Crystal; Symmetry; Case; Method; Remark; Result
AlGa4InN6; Pmm2; -; HSE06 hybrid DFT; -; volume 11.8 Å³ per atom
SnPb3S4; Pmn21; -; BLYP; doubtful: it includes the strain energy of another functional's geometry; ΔHf -0.51 eV atom⁻¹
Sc7Ge2Te2; Imm2; +0.75% uniaxial strain parallel to [001]; r2SCAN meta-GGA; -; "lattice parameter a 4.002 Å; unit-cell edge length b 13.85 Å; unit cell dimension c 8.950 Å; crystal density 4.788 g/cm³; average nearest-neighbor distance 2.805 Å; shortest bond length from Te to its first coordination sphere 2.861 Å"
AuLa2LiO2Se2; P-4m2; -; DFT (PBEsol); -; electron band mass 0.25 m0